A surface O atom (bonded to H and Si, and to Mg of the adsorbate; 0.2 Å above the adsorbate-free surface's top heavy atom) beside intact adsorbed MgCp2 on (101) surface of α-cristobalite SiO2 with a single-silanol density of 4.9 nm⁻² (surface coverage 0.61 nm⁻²) was studied in r2SCAN ΔSCF on r2SCAN+rVV10 geometries (remark: its lab check passed, but had no case like this; partly dissociated, with a bond stretched by over 18%), where its O 1s core-level binding energy (CLBE, from the surface's pre-adsorption vacuum level, aligned to one measured peak) equals 538.86 eV, its binding energy offset of the oxygen 1s photoemission peak from the substrate's own peak equals 0.88 eV, its O 1s core-level shift excluding final-state screening, relative to the same line of the substrate equals 0.86 eV and its final-state contribution to the O 1s core-level shift relative to the substrate peak equals 0.02 eV.